outward O migration at ferromagnetic Ni(111), most weakly bound atom of a 4.2 atoms/nm² O adlayer (2 per cell), the rest remaining adsorbed, from its most stable site at a depth of 2.15–4.3 Å to its most stable subsurface site within 2.15 Å of the surface; BEEF-vdW on rescaled rev-vdW-DF2 geometries (remark: not checked against measurements; not the effective barrier, as the route passes a lower minimum that would trap the atom); energy of the saddle point relative to the starting site, without zero-point energy 0.97 eV